Calculated properties

the gas-phase reaction SnCpCl3 → SnCl3 + Cp by a collision-limit estimate on r2SCAN-D4//PBE0-D3(BJ) (remark: not checked against measurements) → log10(k∞,max/s⁻¹) at 200 °C -1.8, log10(k∞,max/s⁻¹) at 300 °C 2.0, log10(k∞,max/s⁻¹) at 400 °C 4.6
low quartz (SiO₂), C substituting for Si neighboring a H interstitial, charge +1, C1 symmetry, local vibrational mode: the 2nd highest of 6 by HSE06 at r2SCAN's lattice (remark: its lab check passed, but had no case like this) → ν_harm 1576 cm^-1
Kr + Rh system (two neutral atoms in free space), lowest-energy state found, with respect to the isolated atoms by scalar-relativistic LDA (remark: not checked against measurements) → interatomic potential at 0.7 Å 780.6 eV, interatomic potential at 0.8 Å 482.5 eV, interatomic potential at 0.9 Å 298.3 eV, interatomic potential at 1 Å 183.8 eV, interatomic potential at 1.1 Å 114.5 eV, interatomic potential at 1.2 Å 71.83 eV
bare TiN(100), reaction RuO4 → RuO3* + O* at a full inhibitor layer of trichloro(propyl)silane (bound by Si(nPr)Cl3 → SiC3H7Cl2* + Cl*; 1.7 per nm²), 1.78 nm² cell by rev-vdW-DF2//r2SCAN+rVV10 (remark: not checked against measurements; its electronic state is in doubt) → apparent activation energy relative to the separated reactants -3.51 eV, E_a from the adsorbed state 1.58 eV, transition-state energy difference between the inhibited and uninhibited surfaces (inhibited − uninhibited, each at its best site) 2.11 eV, energy of the adsorbed products relative to the separated reactants -3.81 eV
amorphous Ga2O3, Ga atom (bonded to 4 O; 3.58 Å from the defect) at interstitial H (charge +1; as a hydroxyl; nearest metals Ga at 2.4 Å, Ga at 2.5 Å, Ga at 2.6 Å, Ga at 2.7 Å and Ga at 3.2 Å) by DFT (r2SCAN) (remark: not checked against measurements; a learned potential made the glass; without the cell's charged background, about 0.2 eV higher per unit of positive charge; with the core hole its sign may differ) → initial-state Ga 1s core-level shift (CLS) from the mean Ga binding energy in the defect-free film 0.35 eV, initial-state gallium 1s core-electron binding energy minus that of the same atom without the defect 0.14 eV
Si dangling-bond centre with three Si neighbours near the interface of SiO₂ and Si₀.₇₅Ge₀.₂₅(001) strained to Si, 0.8 Å into the Si0.75Ge0.25 from interface 2, total charge 0, reaction: Si• + NH3 → Si-NH2 + H by RPBE (remark: one path at one site in one model; the bonds that change differ from those named; the released atom ends up bonded, not free; the products have a lower arrangement; not checked against measurements) → reverse energy barrier 0.60 eV
SiHCl2 adsorbed on Mo(110) by rev-vdW-DF2 (remark: some starts fell apart, so it may be short-lived) → net atoms-in-molecules (AIM) charge of the adsorbate -0.62 e, work function change upon adsorption at one adsorbate per 1.12 nm² 0.23 eV, highest harmonic vibrational frequency of the adsorbate 1444 cm^-1
an O vacancy near the interface of nitrided SiO2 on the polar faces of 4H-SiC, 4.6 Å into the amorphous SiO2 from interface 1, the Si face, (0001), of 4H-SiC against nitrided SiO2, at a site bonded to 2 Si by TASK (remark: one site in one model; one charge is only metastable; the same calculation in HSE06 missed its lab check) → defect level (+2/0) above E_V of 4H-SiC -0.37 eV, defect level (+1/0) above E_V of 4H-SiC -0.83 eV, defect level (0/-1) above E_V of 4H-SiC 3.95 eV